First-principles data

Formula; System; Theory; Remark; (+6/+4) charge transition level above the VBM of amorphous In₂O₃ [eV]
carbon substituting for oxygen near the interface of amorphous HfO₂ on amorphous In₂O₃; 6.4 Å into the amorphous In2O3 from interface 1; HISS; "one site in one model; one charge is only metastable; the glass itself may hold the carrier; includes a wider rearrangement of the stack; a lower state of another sort isn't counted; an unsure charge correction; the same calculation in HSE06 missed its lab check"; 3.30